Relaxed structures from a DFT study of Si on Ga's site near the interface of amorphous SiO2 on amorphous InGaZnO4

They can include metastable forms and reference structures, such as a clean host or a free molecule. Learned potentials proposed many of the starting structures, and made any amorphous part.

A periodic cell (Ga19In20O150Si36Zn20, charge +1), relaxed in r2SCAN:
245
Lattice="11 0 0 0 11 0 0 0 26.3236" pbc="T T T"
Si 9.362 10.128 0.133
O 4.782 10.31 0.074
O 7.671 9.985 0.197
O 6.818 1.901 0.429
O 4.739 3.72 0.526
O 1.55 7.429 0.535
O 9.804 0.584 0.552
Zn 0.373 5.777 0.648
Ga 6.329 0.167 0.747
Zn 8.912 2.204 0.665
O 2.217 2.558 0.756
O 2.108 10.468 0.827
In 5.457 5.816 0.886
O 9.474 6.1 0.927
O 6.605 7.537 1.161
O 10.042 9.057 1.181
Zn 3.369 3.679 1.94
In 8.602 7.634 1.866
Ga 0.925 8.723 1.896
In 1.846 1.042 2.207
O 9.154 3.253 2.323
O 0.638 4.611 2.29
O 6.085 10.79 2.506
O 4.344 5.375 2.633
Zn 4.645 9.371 2.7
O 2.698 8.468 2.818
Si 10.595 3.582 3.031
O 5.971 2.836 3.146
O 10.978 7.475 3.086
O 0.741 10.32 3.132
O 0.325 2.139 3.314
O 3.533 10.925 3.314
O 3.077 2.497 3.449
Zn 7.828 2.484 3.544
Zn 3.654 6.982 3.706
O 8.166 8.539 3.681
Ga 5.577 4.518 3.798
O 7.039 5.608 3.939
Zn 0.757 5.886 3.933
Zn 7.423 10.279 3.885
In 5.057 1.167 4.028
Ga 2.258 9.855 4.135
O 8.572 0.818 4.233
O 5.134 8.191 4.246
O 10.282 4.35 4.485
In 10.643 0.596 4.685
In 9.959 8.158 4.787
O 2.424 6.085 4.867
Zn 6.839 7.397 4.876
Ga 2.589 2.211 5.218
O 6.173 10.852 5.298
O 1.747 0.578 5.374
O 4.763 4.556 5.441
O 7.271 3.083 5.546
In 8.319 4.91 5.492
O 2.654 9.004 5.682
O 10.634 9.798 5.764
O 4.292 1.886 5.917
O 8.608 6.934 5.852
O 0.209 6.916 6.043
Zn 5.027 9.274 5.983
O 10.109 1.806 6.347
O 1.864 3.567 6.269
Ga 3.155 4.988 6.263
In 7.928 1.2 6.391
Zn 10.877 3.587 6.456
Ga 1.883 7.528 6.495
Ga 5.602 3.46 6.739
O 6.23 7.91 6.941
In 1.995 10.467 7.243
O 9.471 4.741 7.29
O 3.033 6.402 7.402
O 8.214 10.444 7.44
Ga 10.031 6.591 7.491
O 6.138 1.793 7.626
O 6.64 4.871 7.586
Zn 10.076 9.768 7.646
O 4.234 10.112 7.577
Ga 4.511 0.925 7.696
O 4.008 3.903 7.899
Ga 7.535 8.795 7.898
O 2.738 1.265 8.142
O 1.532 8.585 8.127
O 9.235 8.073 8.276
Zn 10.341 1.599 8.408
Zn 5.672 6.585 8.363
O 8.485 2.195 8.467
Ga 2.396 3.026 8.451
O 0.334 10.961 8.477
Ga 7.943 3.994 8.631
O 0.543 3.228 8.719
O 0.389 6.106 8.742
Ga 6.799 1.454 9.434
In 2.281 6.956 9.379
O 4.343 7.613 9.476
O 6.852 9.083 9.6
O 5.009 0.695 9.69
Ga 10.768 4.654 9.658
In 4.763 9.585 9.777
O 6.605 3.292 9.919
Zn 4.82 4.092 9.862
O 8.935 4.909 9.91
Zn 0.912 9.653 10.01
O 3.11 3.018 10.239
O 6.263 6.081 10.393
O 3.464 5.543 10.564
O 2.829 10.11 10.736
O 7.647 0.685 10.864
In 8.35 9.626 10.937
O 10.292 10.349 10.851
In 3.124 1.115 10.997
O 1.369 7.994 11.061
Ga 7.911 5.841 11.208
O 0.518 4.968 11.315
Ga 4.763 6.716 11.307
O 9.749 2.522 11.404
Zn 2.345 4.261 11.526
O 8.939 7.301 11.653
Ga 10.557 0.905 11.842
In 7.721 2.635 11.842
O 1.256 1.611 11.962
O 4.76 8.5 12.014
O 5.68 2.503 12.333
In 0.127 6.91 12.341
Zn 10.543 3.845 12.608
O 7.591 4.637 12.569
In 2.688 8.928 12.728
O 7.574 9.475 12.86
O 3.582 1.103 13.065
O 4.559 5.719 13.055
O 9.904 0.06 13.413
O 2.18 6.867 13.371
Si 5.091 1.533 13.531
O 2.444 4.171 13.451
Ga 5.746 9.191 13.522
O 5.915 0.131 13.643
O 10.224 5.508 13.639
Zn 8.499 7.878 13.557
O 10.395 8.395 13.68
O 1.353 10.168 13.732
Zn 7.891 0.192 13.801
In 5.943 4.222 13.896
Si 3.108 5.625 13.884
In 1.884 2.044 13.994
O 8.198 2.104 14.014
O 10.836 2.691 14.128
Si 10.823 9.89 14.135
O 6.605 7.723 14.371
O 4.063 9.211 14.493
O 5.088 2.533 14.773
Si 9.451 2.56 14.973
Si 9.747 5.467 15.186
O 8.634 6.66 15.39
O 9.078 4.04 15.529
O 6.352 5.285 15.541
O 3.423 5.646 15.469
Si 6.977 6.726 15.611
O 10.37 10.033 15.702
O 2.095 2.044 15.969
O 0.019 5.71 16.134
Si 4.037 9.696 16.063
O 9.717 1.56 16.209
O 5.375 10.584 16.252
O 7.89 10.775 16.415
O 2.731 10.538 16.475
Si 9.497 0.017 16.64
Si 3.587 5.116 17
O 6.628 7.421 17.022
Si 2.457 1.017 17.129
O 4.394 3.741 17.056
O 4.192 8.466 17.086
Si 6.506 0.182 17.214
O 6.306 1.779 17.369
O 2.086 4.946 17.608
Si 0.577 5.523 17.628
Si 4.962 2.524 17.924
Si 5.239 7.509 17.86
O 3.78 1.419 17.998
O 4.441 6.116 17.955
O 1.247 0.94 18.2
O 9.894 10.781 18.177
O 0.582 7.007 18.285
O 10.593 4.561 18.491
O 6.481 10.525 18.696
Si 10.903 0.723 19.04
O 10.066 2.088 19.298
O 5.723 8.08 19.308
O 5.374 3.086 19.399
O 2.618 8.123 19.601
Si 1.177 7.387 19.723
Si 10.353 3.597 19.765
Si 5.881 9.605 19.876
O 4.364 9.986 20.324
O 0.266 0.036 20.447
O 3.137 3.984 20.411
O 0.185 8.395 20.51
Si 4.722 3.856 20.642
O 1.383 6.032 20.571
O 0.669 3.52 20.689
O 9.15 4.165 20.724
O 5.253 5.38 20.833
Si 3.348 8.852 20.858
Si 1.804 4.569 21.081
O 6.756 9.758 21.224
Si 0.621 9.737 21.321
O 4.068 7.687 21.749
O 2.195 9.613 21.699
O 5.002 3.045 22.016
Si 5.031 6.424 22.045
Si 8.86 3.988 22.301
O 6.514 6.966 22.367
O 7.587 3.039 22.534
O 1.971 4.693 22.68
O 10.847 9.836 22.716
Si 6.767 10.366 22.742
O 6.091 0.835 22.802
O 8.928 8.053 22.904
Si 6.148 2.428 22.96
O 10.188 3.446 23.046
O 8.551 5.423 23.092
O 8.34 10.615 23.093
Si 7.846 6.914 23.229
O 4.415 5.585 23.324
Si 9.46 9.51 23.425
O 6.087 9.384 23.815
Si 2.961 5.075 23.88
O 5.846 2.844 24.507
Si 10.612 3.448 24.613
O 2.376 6.363 24.688
O 3.018 3.724 24.803
O 7.516 6.954 24.829
O 0.783 2.366 24.865
O 9.752 9.521 25.009
O 2.837 9.088 25.124
O 3.034 0.945 25.163
O 10.939 4.944 25.197
Si 2.3 2.4 25.449
O 9.184 3.175 25.38
In 8.729 5.306 25.541
In 6.156 8.495 25.624
Si 2.746 7.557 25.714
Si 3.17 10.488 25.922
Si 6.053 3.195 26.061
O 4.305 7.266 26.186
O 6.941 4.556 26.299

A periodic cell (Ga19In20O150Si36Zn20, charge +2, net moment 1 μB), relaxed in r2SCAN:
245
Lattice="11 0 0 0 11 0 0 0 26.3236" pbc="T T T"
Si 9.369 10.15 0.122
O 4.763 10.303 0.11
O 7.676 9.992 0.19
O 6.811 1.906 0.431
O 4.736 3.725 0.534
O 1.553 7.427 0.533
O 9.801 0.598 0.585
Zn 0.369 5.788 0.638
Ga 6.327 0.17 0.743
Zn 8.904 2.215 0.662
O 2.203 2.555 0.763
O 2.079 10.448 0.834
In 5.454 5.82 0.882
O 9.47 6.102 0.937
O 6.591 7.551 1.166
O 10.051 9.063 1.154
In 8.595 7.659 1.839
Zn 3.355 3.689 1.931
Ga 0.931 8.749 1.865
In 1.829 1.046 2.207
O 9.156 3.266 2.327
O 0.64 4.622 2.294
O 6.079 10.808 2.508
O 4.334 5.388 2.633
Zn 4.635 9.387 2.672
O 2.705 8.48 2.81
Si 10.596 3.594 3.034
O 10.991 7.503 3.077
O 0.732 10.334 3.144
O 5.969 2.848 3.159
O 0.328 2.156 3.332
O 3.518 10.94 3.318
O 3.078 2.513 3.452
Zn 7.82 2.488 3.526
Zn 3.66 6.997 3.699
O 8.165 8.556 3.666
Ga 5.565 4.532 3.794
O 7.028 5.622 3.931
Zn 0.773 5.913 3.896
Zn 7.417 10.294 3.874
In 5.042 1.18 4.024
Ga 2.253 9.852 4.124
O 8.561 0.836 4.237
O 5.131 8.22 4.247
O 10.284 4.363 4.491
In 10.63 0.613 4.692
In 9.958 8.174 4.768
O 2.418 6.113 4.87
Zn 6.838 7.417 4.853
Ga 2.572 2.229 5.209
O 6.178 10.883 5.306
O 1.726 0.605 5.397
O 4.753 4.574 5.441
In 8.336 4.922 5.447
O 7.256 3.113 5.572
O 2.635 9.025 5.686
O 8.6 6.946 5.841
O 10.588 9.818 5.771
O 4.271 1.896 5.929
O 0.194 6.936 6.043
Zn 5.024 9.298 5.975
O 1.854 3.577 6.289
Ga 3.145 5.007 6.256
In 7.893 1.205 6.38
O 10.071 1.825 6.358
Zn 10.854 3.603 6.453
Ga 1.871 7.54 6.483
Ga 5.599 3.48 6.732
O 6.221 7.94 6.947
In 1.981 10.486 7.242
O 9.431 4.755 7.291
O 3.023 6.42 7.401
Ga 9.998 6.613 7.473
O 8.183 10.493 7.505
O 6.123 1.823 7.646
O 6.584 4.88 7.65
Zn 10.048 9.792 7.647
O 4.226 10.139 7.573
Ga 4.499 0.954 7.687
O 3.989 3.917 7.891
Ga 7.516 8.824 7.912
O 1.519 8.604 8.13
O 2.732 1.27 8.211
Zn 5.64 6.608 8.335
O 9.21 8.093 8.278
Zn 10.315 1.614 8.395
Ga 2.369 3.053 8.42
O 8.46 2.215 8.517
O 0.319 10.981 8.477
Ga 7.927 4.015 8.631
O 0.519 3.243 8.712
O 0.359 6.129 8.735
In 2.255 6.971 9.366
Ga 6.795 1.465 9.45
O 4.325 7.636 9.469
Ga 10.752 4.673 9.648
O 6.828 9.105 9.62
O 5.006 0.711 9.711
Zn 4.798 4.133 9.804
In 4.742 9.609 9.754
O 8.917 4.921 9.917
O 6.569 3.29 9.992
Zn 0.875 9.639 9.98
O 3.089 3.052 10.225
O 6.249 6.11 10.393
O 3.448 5.571 10.549
O 2.805 10.102 10.717
O 10.245 10.345 10.82
O 7.602 0.724 10.943
In 3.043 1.116 10.869
In 8.314 9.624 10.962
O 1.353 8.007 11.065
Ga 7.907 5.902 11.172
O 0.508 4.99 11.304
Ga 4.739 6.757 11.27
O 9.769 2.554 11.395
Zn 2.341 4.287 11.512
O 8.923 7.352 11.656
Ga 10.515 0.901 11.792
In 7.762 2.693 11.833
O 1.222 1.583 11.915
O 4.739 8.513 12.027
In 0.118 6.922 12.337
O 5.699 2.618 12.506
O 7.619 4.694 12.547
Zn 10.581 3.861 12.614
In 2.663 8.943 12.717
O 7.539 9.481 12.9
O 3.57 1.116 12.968
O 4.527 5.743 13.037
O 9.89 0.076 13.387
O 2.418 4.165 13.435
O 2.157 6.875 13.381
Si 5.037 1.478 13.506
Ga 5.723 9.155 13.546
O 10.221 5.524 13.637
Zn 8.504 7.894 13.581
O 5.887 0.138 13.682
O 10.401 8.42 13.671
O 1.349 10.221 13.736
Zn 7.886 0.209 13.788
In 5.987 4.406 13.836
In 1.818 1.966 13.93
Si 3.075 5.619 13.877
O 8.179 2.124 13.994
O 10.825 2.694 14.137
Si 10.813 9.918 14.126
O 6.595 7.69 14.39
O 4.041 9.209 14.503
O 5.064 2.626 14.678
Si 9.427 2.571 14.968
Si 9.761 5.474 15.189
O 8.652 6.674 15.404
O 9.062 4.055 15.512
O 3.442 5.619 15.452
O 6.382 5.271 15.576
Si 7.001 6.726 15.649
O 10.35 10.057 15.685
O 2.305 1.97 15.854
O 0.039 5.684 16.13
Si 4.017 9.649 16.089
O 9.671 1.567 16.2
O 5.343 10.561 16.267
O 7.865 10.76 16.414
O 2.711 10.47 16.544
Si 9.471 0.021 16.638
O 4.408 3.688 16.995
Si 3.598 5.077 16.982
Si 2.472 0.991 17.106
O 6.647 7.402 17.06
O 4.199 8.398 17.076
Si 6.486 0.15 17.227
O 6.27 1.751 17.352
O 2.1 4.9 17.586
Si 0.595 5.497 17.629
Si 4.945 2.505 17.943
O 4.468 6.054 17.946
Si 5.243 7.465 17.884
O 3.755 1.407 18.028
O 1.178 1.035 18.067
O 9.88 10.789 18.169
O 0.613 6.983 18.273
O 10.606 4.541 18.488
O 6.463 10.5 18.705
Si 10.903 0.746 19.001
O 10.047 2.085 19.31
O 5.707 8.055 19.326
O 5.359 3.107 19.39
O 2.625 8.086 19.618
Si 1.17 7.375 19.726
Si 10.352 3.592 19.776
Si 5.864 9.584 19.894
O 4.346 9.966 20.329
O 0.368 0.041 20.365
O 3.134 4.022 20.397
O 0.175 8.407 20.474
Si 4.714 3.875 20.646
O 1.333 6.024 20.59
O 0.674 3.501 20.689
O 9.154 4.175 20.727
O 5.268 5.388 20.845
Si 3.34 8.828 20.878
Si 1.794 4.567 21.088
O 6.739 9.748 21.236
Si 0.623 9.747 21.285
O 2.18 9.581 21.713
O 4.069 7.677 21.775
O 4.985 3.05 22.01
Si 5.04 6.42 22.068
Si 8.854 4 22.305
O 6.516 6.975 22.391
O 7.569 3.062 22.532
O 10.803 9.9 22.647
O 1.976 4.678 22.684
Si 6.74 10.376 22.75
O 6.069 0.848 22.785
O 8.931 8.078 22.911
Si 6.134 2.438 22.956
O 10.179 3.447 23.046
O 8.561 5.438 23.096
O 8.308 10.634 23.103
Si 7.859 6.93 23.239
O 4.421 5.57 23.338
Si 9.452 9.547 23.408
O 6.052 9.407 23.827
Si 2.962 5.064 23.886
O 5.832 2.844 24.506
Si 10.604 3.447 24.613
O 2.372 6.356 24.684
O 3.012 3.716 24.813
O 7.533 6.973 24.841
O 0.772 2.361 24.868
O 9.779 9.584 24.987
O 2.831 9.085 25.126
O 3.02 0.936 25.182
O 10.934 4.943 25.2
O 9.175 3.178 25.377
Si 2.288 2.394 25.454
In 8.728 5.309 25.546
In 6.147 8.496 25.621
Si 2.745 7.551 25.707
Si 3.155 10.477 25.934
Si 6.044 3.199 26.058
O 4.304 7.262 26.177
O 6.933 4.562 26.293

A periodic cell (Ga19In20O150Si36Zn20, charge +1), relaxed in HSE06:
245
Lattice="11 0 0 0 11 0 0 0 26.3236" pbc="T T T"
O 4.791 10.337 0.026
Si 9.354 10.129 0.114
O 7.666 9.985 0.197
O 6.808 1.909 0.431
O 9.793 0.587 0.508
O 4.743 3.731 0.516
O 1.551 7.451 0.542
Zn 8.91 2.207 0.644
Zn 0.351 5.802 0.642
Ga 6.32 0.171 0.736
O 2.22 2.557 0.75
O 2.148 10.499 0.834
In 5.441 5.821 0.873
O 9.453 6.129 0.919
O 6.604 7.527 1.121
O 10.036 9.072 1.172
In 8.581 7.67 1.829
Zn 3.39 3.66 1.936
Ga 0.925 8.729 1.912
In 1.849 1.052 2.208
O 9.144 3.244 2.319
O 0.606 4.617 2.286
O 6.067 10.79 2.492
O 4.356 5.378 2.629
Zn 4.628 9.386 2.736
O 2.696 8.482 2.834
Si 10.579 3.581 3.026
O 10.987 7.489 3.091
O 0.747 10.336 3.116
O 5.949 2.829 3.174
O 0.31 2.14 3.304
O 3.053 2.492 3.445
O 3.526 10.934 3.352
Zn 7.816 2.499 3.55
O 8.163 8.546 3.65
Zn 3.642 6.985 3.715
Ga 5.56 4.515 3.813
Zn 0.754 5.882 3.917
Zn 7.423 10.294 3.869
In 5.053 1.161 4.043
O 7.025 5.587 3.955
Ga 2.238 9.869 4.148
O 8.561 0.833 4.242
O 5.127 8.188 4.263
O 10.263 4.344 4.479
In 10.628 0.61 4.678
Zn 6.841 7.393 4.849
In 9.942 8.148 4.769
O 2.409 6.087 4.872
Ga 2.577 2.201 5.217
O 6.171 10.854 5.289
O 1.72 0.578 5.38
O 4.74 4.551 5.452
In 8.321 4.917 5.489
O 7.269 3.099 5.56
O 2.613 9.011 5.692
O 10.587 9.804 5.717
O 8.594 6.936 5.819
O 4.277 1.879 5.91
Zn 5.049 9.279 5.997
O 0.192 6.94 6.052
O 1.852 3.564 6.25
O 10.096 1.81 6.344
Ga 3.129 4.984 6.265
In 7.924 1.22 6.394
Zn 10.866 3.591 6.449
Ga 1.866 7.533 6.507
Ga 5.592 3.475 6.749
O 6.24 7.929 6.972
O 9.463 4.763 7.282
In 1.986 10.467 7.25
O 2.992 6.389 7.411
O 8.204 10.47 7.438
Ga 10.03 6.601 7.496
O 6.118 1.806 7.621
O 6.62 4.872 7.609
Zn 10.064 9.78 7.601
O 4.224 10.123 7.574
Ga 4.495 0.935 7.686
O 3.982 3.887 7.904
Ga 7.536 8.827 7.913
O 2.723 1.265 8.118
O 1.543 8.593 8.143
O 9.228 8.088 8.249
Zn 10.331 1.603 8.402
Zn 5.699 6.61 8.391
O 8.467 2.208 8.461
Ga 2.382 3.011 8.466
O 0.317 10.952 8.468
Ga 7.927 3.998 8.637
O 0.535 3.238 8.718
O 0.379 6.123 8.757
Ga 6.768 1.479 9.43
In 2.28 6.965 9.386
O 4.336 7.627 9.491
O 6.848 9.126 9.61
O 4.991 0.7 9.682
Ga 10.767 4.665 9.659
In 4.745 9.598 9.758
O 6.588 3.304 9.926
Zn 4.793 4.074 9.851
O 8.933 4.894 9.912
Zn 0.897 9.649 10.024
O 3.086 2.996 10.252
O 6.284 6.125 10.406
O 3.478 5.544 10.558
O 7.631 0.72 10.846
O 2.836 10.117 10.752
In 8.326 9.7 10.943
O 10.279 10.367 10.868
In 3.127 1.111 11.043
O 1.37 7.984 11.076
Ga 7.921 5.832 11.214
O 0.514 4.964 11.318
Ga 4.769 6.721 11.31
O 9.754 2.5 11.443
Zn 2.346 4.278 11.526
O 8.963 7.266 11.677
Ga 10.572 0.897 11.893
In 7.732 2.627 11.853
O 1.27 1.59 12.012
O 4.749 8.488 12.042
O 5.704 2.492 12.344
In 0.119 6.905 12.351
Zn 10.548 3.839 12.623
O 7.588 4.621 12.562
In 2.692 8.903 12.743
O 7.571 9.485 12.851
O 3.601 1.134 13.092
O 4.567 5.709 13.057
O 9.917 0.035 13.446
O 2.193 6.855 13.374
Si 5.117 1.539 13.548
O 2.459 4.171 13.453
Zn 8.502 7.884 13.546
Ga 5.749 9.19 13.531
O 5.924 0.132 13.666
O 10.244 5.497 13.658
O 10.396 8.377 13.702
O 1.361 10.118 13.749
Zn 7.9 0.179 13.864
In 5.96 4.23 13.896
Si 3.123 5.621 13.889
In 1.908 2.077 14.02
O 8.228 2.094 14.024
O 10.857 2.686 14.146
Si 10.834 9.863 14.162
O 6.638 7.748 14.397
O 4.079 9.216 14.509
O 5.13 2.549 14.778
Si 9.472 2.551 14.986
Si 9.761 5.458 15.201
O 8.651 6.646 15.403
O 9.099 4.029 15.543
O 6.363 5.301 15.527
O 3.432 5.636 15.473
Si 7.003 6.73 15.621
O 10.376 10.014 15.726
O 2.108 2.016 15.986
O 0.029 5.707 16.149
Si 4.058 9.692 16.078
O 9.739 1.547 16.216
O 5.388 10.587 16.273
O 7.901 10.79 16.426
O 2.753 10.523 16.504
Si 9.511 0.011 16.655
Si 3.598 5.118 17.006
O 6.657 7.406 17.039
Si 2.47 1 17.149
O 4.393 3.738 17.069
O 4.224 8.456 17.086
Si 6.517 0.187 17.232
O 6.307 1.78 17.395
O 2.098 4.963 17.614
Si 0.587 5.528 17.64
Si 4.961 2.525 17.94
Si 5.265 7.501 17.864
O 3.785 1.418 18.017
O 4.46 6.114 17.951
O 1.261 0.915 18.218
O 9.901 10.782 18.192
O 0.581 7.01 18.296
O 10.609 4.561 18.5
O 6.501 10.522 18.705
Si 10.914 0.718 19.052
O 10.089 2.088 19.3
O 5.74 8.079 19.309
O 5.365 3.091 19.411
O 2.617 8.132 19.601
Si 1.183 7.391 19.729
Si 10.359 3.597 19.768
Si 5.892 9.602 19.877
O 4.375 9.98 20.317
O 3.131 3.97 20.446
O 0.263 0.033 20.462
O 0.196 8.394 20.521
O 1.399 6.034 20.567
O 0.663 3.533 20.705
Si 4.715 3.851 20.658
O 9.145 4.154 20.714
O 5.239 5.376 20.842
Si 3.353 8.857 20.853
Si 1.8 4.575 21.095
O 6.761 9.763 21.222
Si 0.631 9.736 21.329
O 4.068 7.692 21.741
O 2.207 9.623 21.694
O 5.011 3.038 22.023
Si 5.021 6.426 22.045
Si 8.857 3.991 22.291
O 6.504 6.961 22.366
O 7.59 3.038 22.53
O 1.952 4.72 22.692
O 10.862 9.819 22.728
Si 6.785 10.369 22.736
O 6.109 0.835 22.809
O 8.924 8.052 22.881
Si 6.159 2.425 22.962
O 10.181 3.456 23.043
O 8.546 5.426 23.066
O 8.36 10.615 23.07
Si 7.846 6.913 23.209
O 4.395 5.599 23.323
Si 9.464 9.5 23.412
O 6.117 9.386 23.81
Si 2.946 5.093 23.886
O 5.858 2.844 24.506
Si 10.6 3.475 24.608
O 2.37 6.379 24.7
O 3.004 3.741 24.804
O 7.524 6.955 24.808
O 0.769 2.397 24.872
O 9.729 9.501 24.998
O 3.014 0.961 25.141
O 2.829 9.106 25.128
O 10.914 4.972 25.187
Si 2.288 2.413 25.444
O 9.178 3.206 25.377
In 8.716 5.323 25.543
In 6.157 8.496 25.606
Si 2.742 7.578 25.719
Si 3.176 10.511 25.908
Si 6.056 3.203 26.056
O 4.299 7.279 26.183
O 6.93 4.57 26.291

A periodic cell (Ga19In20O150Si36Zn20, net moment 1 μB), relaxed in HSE06:
245
Lattice="11 0 0 0 11 0 0 0 26.3236" pbc="T T T"
Si 9.348 10.121 0.113
O 7.661 10.003 0.175
O 6.818 1.919 0.424
O 9.801 0.583 0.477
O 4.736 3.723 0.515
O 1.543 7.461 0.532
Zn 8.916 2.201 0.642
Zn 0.362 5.798 0.64
Ga 6.319 0.184 0.734
O 2.208 2.568 0.742
O 2.167 10.525 0.825
In 5.437 5.832 0.892
O 9.469 6.122 0.924
O 6.622 7.528 1.116
O 10.018 9.068 1.179
Zn 3.369 3.678 1.935
In 8.591 7.643 1.874
Ga 0.901 8.715 1.93
In 1.856 1.054 2.21
O 9.154 3.25 2.305
O 0.621 4.618 2.279
O 6.065 10.796 2.485
O 4.334 5.378 2.631
Zn 4.631 9.381 2.739
O 2.661 8.477 2.837
Si 10.588 3.583 3.016
O 10.95 7.48 3.097
O 0.737 10.337 3.113
O 5.952 2.842 3.168
O 0.314 2.142 3.297
O 3.057 2.491 3.44
O 3.526 10.927 3.353
Zn 7.815 2.501 3.539
Zn 3.629 6.987 3.711
O 8.151 8.544 3.681
Ga 5.559 4.526 3.81
Zn 0.74 5.886 3.931
Zn 7.416 10.298 3.867
In 5.051 1.171 4.037
O 7.025 5.604 3.95
Ga 2.231 9.868 4.147
O 8.561 0.837 4.23
O 5.111 8.19 4.262
O 10.274 4.349 4.47
In 10.623 0.611 4.675
In 9.933 8.159 4.795
O 2.399 6.095 4.881
Zn 6.828 7.396 4.871
Ga 2.572 2.208 5.212
O 6.171 10.866 5.292
O 1.715 0.585 5.376
O 4.738 4.558 5.454
In 8.328 4.916 5.476
O 7.262 3.105 5.568
O 2.608 9.018 5.699
O 10.605 9.81 5.737
O 4.269 1.882 5.911
O 8.598 6.931 5.857
Zn 5.037 9.288 5.988
O 0.189 6.942 6.066
O 10.088 1.812 6.343
O 1.849 3.566 6.258
Ga 3.126 4.988 6.266
In 7.909 1.213 6.382
Zn 10.862 3.591 6.447
Ga 1.865 7.536 6.513
Ga 5.596 3.48 6.746
O 6.228 7.928 6.962
In 1.969 10.475 7.244
O 9.455 4.754 7.294
O 2.99 6.39 7.418
O 8.195 10.472 7.449
Ga 10.011 6.604 7.499
O 6.112 1.807 7.625
O 6.608 4.874 7.629
Zn 10.053 9.786 7.613
O 4.221 10.127 7.575
Ga 4.487 0.942 7.676
O 3.98 3.889 7.909
Ga 7.528 8.821 7.902
O 2.718 1.262 8.133
O 1.55 8.598 8.16
O 9.22 8.093 8.274
Zn 10.325 1.607 8.395
Zn 5.687 6.602 8.381
O 8.461 2.203 8.469
Ga 2.379 3.013 8.466
O 0.311 10.957 8.479
Ga 7.933 3.998 8.629
O 0.533 3.236 8.727
O 0.365 6.131 8.769
Ga 6.77 1.473 9.425
In 2.277 6.956 9.39
O 4.336 7.619 9.498
O 6.834 9.119 9.6
O 4.989 0.702 9.691
Ga 10.765 4.664 9.66
In 4.735 9.599 9.729
Zn 4.795 4.075 9.84
O 6.591 3.298 9.936
O 8.932 4.875 9.928
Zn 0.904 9.638 10.011
O 3.088 2.996 10.257
O 6.288 6.122 10.42
O 3.478 5.543 10.571
O 2.839 10.108 10.761
O 7.632 0.716 10.853
In 8.327 9.691 10.906
O 10.286 10.345 10.878
In 3.138 1.105 11.032
O 1.373 7.978 11.088
Ga 7.923 5.827 11.217
O 0.514 4.956 11.325
Ga 4.771 6.721 11.308
O 9.76 2.487 11.453
Zn 2.348 4.273 11.528
O 8.974 7.252 11.683
In 7.734 2.64 11.83
Ga 10.58 0.881 11.884
O 1.277 1.575 12.017
O 4.746 8.475 12.059
O 5.715 2.493 12.362
In 0.118 6.896 12.35
Zn 10.553 3.827 12.625
O 7.596 4.62 12.575
In 2.69 8.896 12.732
O 7.566 9.478 12.822
O 3.609 1.13 13.093
O 4.569 5.702 13.071
O 2.191 6.848 13.387
O 9.93 0.029 13.451
O 2.46 4.164 13.46
Zn 8.503 7.89 13.533
Ga 5.752 9.187 13.527
Si 5.122 1.535 13.556
O 5.931 0.127 13.675
O 10.247 5.485 13.665
O 10.395 8.368 13.713
Zn 7.91 0.186 13.784
O 1.368 10.103 13.768
In 5.961 4.224 13.895
Si 3.123 5.615 13.894
In 1.914 2.067 14.014
O 8.234 2.088 14.023
O 10.864 2.681 14.157
Si 10.838 9.853 14.169
O 6.662 7.761 14.411
O 4.088 9.214 14.518
O 5.131 2.541 14.79
Si 9.476 2.539 14.987
Si 9.765 5.445 15.205
O 8.66 6.632 15.423
O 6.36 5.305 15.525
O 3.428 5.633 15.482
O 9.103 4.016 15.553
Si 7.015 6.727 15.625
O 10.377 10.005 15.733
O 2.116 2.008 15.985
Si 4.067 9.691 16.081
O 9.739 1.537 16.222
O 0.038 5.691 16.15
O 5.39 10.595 16.284
O 2.76 10.516 16.516
O 7.906 10.774 16.464
Si 9.514 0.001 16.662
Si 3.602 5.119 17.011
O 6.667 7.397 17.049
Si 2.48 0.997 17.15
O 4.399 3.74 17.077
O 4.237 8.458 17.094
Si 6.521 0.188 17.243
O 6.318 1.784 17.403
O 2.105 4.963 17.628
Si 0.592 5.523 17.641
Si 4.969 2.525 17.943
Si 5.274 7.499 17.869
O 3.795 1.418 18.018
O 4.464 6.115 17.958
O 1.277 0.92 18.226
O 9.922 10.772 18.196
O 0.578 7.008 18.293
O 10.615 4.556 18.503
O 6.489 10.532 18.72
Si 10.928 0.713 19.054
O 10.099 2.081 19.3
O 5.747 8.079 19.315
O 5.368 3.088 19.416
O 2.614 8.132 19.6
Si 1.18 7.391 19.726
Si 10.364 3.591 19.769
Si 5.891 9.602 19.886
O 4.373 9.974 20.328
O 3.132 3.973 20.446
O 0.278 0.032 20.466
O 0.193 8.394 20.518
O 1.395 6.033 20.561
O 0.666 3.532 20.708
Si 4.716 3.847 20.663
O 9.143 4.142 20.704
O 5.246 5.369 20.846
Si 3.351 8.848 20.857
Si 1.802 4.578 21.097
O 6.767 9.766 21.224
Si 0.631 9.731 21.334
O 4.065 7.679 21.736
O 2.205 9.61 21.701
O 5.005 3.027 22.024
Si 5.027 6.421 22.049
Si 8.852 3.989 22.284
O 6.506 6.964 22.358
O 7.583 3.037 22.52
O 1.955 4.733 22.689
O 10.861 9.819 22.728
Si 6.789 10.366 22.742
O 6.111 0.832 22.813
O 8.925 8.053 22.863
Si 6.156 2.423 22.968
O 10.175 3.454 23.034
O 8.546 5.429 23.035
O 8.364 10.614 23.073
Si 7.851 6.912 23.202
O 4.399 5.596 23.323
Si 9.463 9.493 23.416
O 6.124 9.373 23.802
Si 2.945 5.108 23.89
O 5.855 2.848 24.504
Si 10.598 3.484 24.601
O 2.373 6.404 24.686
O 2.999 3.757 24.803
O 7.537 6.953 24.797
O 0.771 2.407 24.854
O 9.727 9.479 24.999
O 3.015 0.978 25.119
O 2.827 9.122 25.12
O 10.916 4.981 25.171
Si 2.286 2.424 25.441
O 9.18 3.213 25.373
In 8.714 5.327 25.56
In 6.166 8.503 25.616
Si 2.741 7.597 25.719
Si 3.183 10.531 25.897
Si 6.051 3.21 26.059
O 4.296 7.293 26.183
O 6.919 4.58 26.28
O 4.801 10.361 26.316
